First-principles data

When Hf4AlGe in No. 97 is calculated with DFT (r2SCAN), the total DOS at the Fermi energy calculated with SOC is 0.58 per eV per atom.
When CaLa2Ir in No. 160 is calculated with DFT (r2SCAN), the total DOS at the Fermi energy calculated with SOC is 0.95 per eV per atom and the cohesive energy per atom with spin-orbit coupling (SOC) is 4.51 eV atom⁻¹.